Simulation summary

[DFT (r2SCAN)] tetragonal In1 Nb2 Ta1 (P4/mmm, No. 123): electron occupation of the 5p subshell per indium atom = 2.3, occupied In 5p band center relative to the Fermi level = -2.81 eV
[DFT (r2SCAN)] tetragonal Cu4 Ga1 La2 Sn3 (P-4m2, No. 115): electron occupation of the 4s subshell per gallium atom = 1.3, occupied Ga 4s band center relative to the Fermi level = -6.14 eV, electron occupation of the 4p subshell per gallium atom = 2.3, occupied Ga 4p band center relative to the Fermi level = -2.83 eV, electron occupation of the 5s subshell per tin atom = 1.4, occupied Sn 5s band center relative to the Fermi level = -7.69 eV
[r2SCAN+rVV10] La6IrSe5 (C2/m): electron occupation of the 5d subshell per lanthanum atom = 2.1, occupied La 5d band center relative to the Fermi level = -2.95 eV, electron occupation of the 4f subshell per lanthanum atom = 0.2, occupied La 4f band center relative to the Fermi level = -2.48 eV, electron occupation of the 5d subshell per iridium atom = 7.9, occupied Ir 5d band center relative to the Fermi level = -2.66 eV
[DFT (r2SCAN)] Ba2Sr5Ca6 (Pbam): electron occupation of the 5p subshell per barium atom = 6.0, occupied Ba 5p band center relative to the Fermi level = -14.71 eV
[DFT (r2SCAN)] orthorhombic Cu1 Ge2 Sr1 (Cmcm, No. 63): electron occupation of the 3d subshell per copper atom = 9.7, occupied Cu 3d band center relative to the Fermi level = -3.41 eV, electron occupation of the 4s subshell per germanium atom = 1.6, occupied Ge 4s band center relative to the Fermi level = -8.47 eV, electron occupation of the 4p subshell per germanium atom = 3.2, occupied Ge 4p band center relative to the Fermi level = -2.76 eV
[DFT (r2SCAN)] tetragonal Cu1 Ga4 La2 Pd3 (P-4m2, No. 115): electron occupation of the 3d subshell per copper atom = 9.7, occupied Cu 3d band center relative to the Fermi level = -3.14 eV, electron occupation of the 4s subshell per gallium atom = 1.2, occupied Ga 4s band center relative to the Fermi level = -6.49 eV, electron occupation of the 4p subshell per gallium atom = 2.1, occupied Ga 4p band center relative to the Fermi level = -2.57 eV
[r2SCAN+rVV10] C14H19CrNO2S2 (P-1): electron occupation of the 2p subshell per nitrogen atom = 3.4, normalized first moment of the occupied N 2p projected density of states about the VBM = -6.36 eV, electron occupation of the 1s subshell per hydrogen atom = 0.7, normalized first moment of the occupied H 1s projected density of states about the VBM = -5.95 eV, electron occupation of the 3d subshell per chromium atom = 5.1, normalized first moment of the occupied Cr 3d projected density of states about the VBM = -1.88 eV
[DFT (r2SCAN)] monoclinic Mg1 Rh3 Sb3 Ta2 (Cc, No. 9): electron occupation of the 5d subshell per tantalum atom = 3.8, normalized first moment of the occupied Ta 5d projected density of states about the VBM = -2.46 eV, electron occupation of the 4d subshell per rhodium atom = 8.4, normalized first moment of the occupied Rh 4d projected density of states about the VBM = -3.10 eV, electron occupation of the 5s subshell per antimony atom = 1.5, normalized first moment of the occupied Sb 5s projected density of states about the VBM = -10.09 eV
[r2SCAN+rVV10] trigonal As1 Cl6 K1 Pb1 (P312, No. 149): electron occupation of the 3p subshell per potassium atom = 6.0, normalized first moment of the occupied K 3p projected density of states about the VBM = -11.87 eV, electron occupation of the 6s subshell per lead atom = 2.0, normalized first moment of the occupied Pb 6s projected density of states about the VBM = -5.83 eV, electron occupation of the 6p subshell per lead atom = 1.2, electron occupation of the 4s subshell per arsenic atom = 2.0
[DFT (r2SCAN)] LaCoSb2 (I4/mmm): electron occupation of the 5d subshell per lanthanum atom = 2.2, occupied La 5d band center relative to the Fermi level = -2.69 eV, electron occupation of the 4f subshell per lanthanum atom = 0.2, occupied La 4f band center relative to the Fermi level = -1.48 eV, electron occupation of the 3d subshell per cobalt atom = 7.9, occupied Co 3d band center relative to the Fermi level = -1.99 eV
[r2SCAN+rVV10] rhombohedral Li4 Te8 U1 Y3 (R-3m, No. 166): electron occupation of the 5p subshell per tellurium atom = 4.8, normalized first moment of the occupied Te 5p projected density of states about the VBM = -2.97 eV
[DFT (r2SCAN)] cubic F12 Li3 Mg4 Tl1 (Im-3, No. 204): electron occupation of the 6s subshell per thallium atom = 1.9, normalized first moment of the occupied Tl 6s projected density of states about the VBM = -2.01 eV, electron occupation of the 6p subshell per thallium atom = 0.5, normalized first moment of the occupied Tl 6p projected density of states about the VBM = -4.22 eV, electron occupation of the 2p subshell per fluorine atom = 5.8, normalized first moment of the occupied F 2p projected density of states about the VBM = -3.70 eV